crystal; space group; system; method; remark; result
AlSb; F-43m; Sb on Al's site at the Sb core of the 30° Shockley partial, Burgers vector 1/6⟨112⟩, line along ⟨110⟩, glide plane (111), core structure: glide set, with its core atoms paired along the line, one defect per 17.5 Å of line; HSE06 on r2SCAN geometries; "not checked against measurements; includes the potential of a charged line, which depends on the cell"; "ε(+2/+1) − E_VBM,bulk at the core 0.24 eV; ε(+1/0) − E_VBM,bulk at the core 0.26 eV; ε(0/-2) − E_VBM,bulk at the core 0.88 eV"
one Ar atom on free-standing pristine monolayer 1H-WSe2; -; -; r2SCAN+rVV10; "r2SCAN+rVV10 missed its lab check on the few such cases measured; bonds of the sheet break open; new bonds form within the sheet"; "permeation TS energy (gas-phase reference) 10.09 eV; energy at the minimum within the aperture relative to the separated gas and sheet 10.05 eV"